Simulation summary

crystal; symmetry; system; method; remark; result
Ti₂V₁₁; R3̄m; -; vdW-DF3-opt1; -; D(E) averaged from about 0.4 eV below to about 0.4 eV above E_F 1.311 states/eV per atom
HfTiC₂; -; film with its surfaces parallel to the (100) planes, ~10 Å thick ({110} of the parent cubic lattice), outermost Ti replaced by Cr; GGA-PBEsol; -; total magnetic moment per atom 0.15 Bohr magnetons per atom
Zn₄In₂AsPN₈; Pm; -; GGA-PBEsol; -; "transverse elastic wave velocity in the polycrystal 3.589 km s⁻¹; Debye temperature Θ_D from the average sound velocity 522.6 K"
VMoF₆(101̄0) surface; R3̄; 7.4 Å slab; HISS; -; ionisation energy 8.49 eV
CaZnSi; P6₃/mmc; Sn(Si), 25% Sn-doped; WC; -; D(E) averaged from about 0.4 eV below to about 0.4 eV above E_F 0.297 states/eV per atom
Ag7Al; Fm-3m; Tl substituting for Al, 1 in 4; MS-PBEl; doubtful: it includes the strain energy of another functional's geometry; energy of substitution 0.72 eV
La₂Rh₂Pd(101) surface; P4/mbm; 6.9 Å slab; r2SCAN+SOC; -; calculated energy band gap 0.00 eV
Cs₃RbTe₂Cl₈Br₄; P4̄m2; -; GGA-PBEsol; -; "mean clamped-ion dielectric constant 3.660; directionally averaged long-wavelength refractive index 1.913; birefringence (n_e − n_o) 0.102"
Cd3STe2; P1; As substituting for Te (site 1 of 4), 1 in 8; PBEsol+D3(BJ); -; calculated HOMO-LUMO energy gap ΔE_HL 0.000 eV
Co₂NiAl(100) surface; I4̄m2; 3.6 Å slab; DFT-LDA; -; "D(E) averaged from about 0.2 eV below to about 0.2 eV above E_F 1.356 states/eV per atom; spin polarization near the Fermi level -44.26 %; maximum atom-resolved spin moment 1.389 μB"
CuF₃; C2/m; 2D sheet, 2 layers thick; HISS; -; electron affinity (EA) 8.18 eV
Hf₂VPd₂Ni₂As₄; Pm; Zn(Pd) (10-fold site), site fraction 1/6; vdW-DF2; -; "D(E) averaged from about 0.4 eV below to about 0.4 eV above E_F 0.458 states/eV per atom; spin polarization near the Fermi level 24.22 %; total spin magnetic moment of the cell 4.59 μB; maximum atom-resolved spin moment 1.469 μB"